GGA-PBEsol run on wurtzite AsIn [P63mc] finished: bulk modulus = 57 GPa [observed: AsIn (4-coordinated, F-43m): bulk modulus 59.2 GPa]
MACE-MPA-0+D3(BJ) (machine-learned potential) run on Al2NP [R3m] finished: bulk modulus = 115 GPa
rev-vdW-DF2 run on B2NP [P-6m2] finished: bulk modulus = 93 GPa
PET-OMAD-S (machine-learned potential) run on C7Si [P3m1] finished: bulk modulus = 331 GPa
GGA-PBEsol run on MgSe2Zn [P3m1] finished: bulk modulus = 55 GPa
GFN1-xTB (tight binding) run on CSi3 [P-4m2] finished: bulk modulus = 129 GPa
MACE-MPA-0 (machine-learned potential) run on GaSbO4 [P3121] finished: bulk modulus = 25 GPa
PBE+D3 run on GaInSe2 [R3m] finished: bulk modulus = 30 GPa
GGA-PBE run on AsTa [I41md] finished: bulk modulus = 175 GPa
EAM (force field) run on Co2Cu2Ni [Imm2] finished: bulk modulus = 158 GPa
PBE+D3(BJ) run on PtS2Se2Zr [Pm] finished: bulk modulus = 43 GPa
PET-OMat-S (machine-learned potential) run on IrCoNi2Si4 [Pm] finished: bulk modulus = 179 GPa
rigid-ion Morse (force field) run on GeO8SiSn2 [P-4m2] finished: bulk modulus = 95 GPa
PET-OMat-S (machine-learned potential) run on Cd2MgSTe2 [Imm2] finished: bulk modulus = 40 GPa
PET-OMat-S (machine-learned potential) run on HgZnSSe [P4/mmm] finished: bulk modulus = 62 GPa
MACE-MPA-0 (machine-learned potential) run on CaHgGeSe3 [P-6] finished: bulk modulus = 21 GPa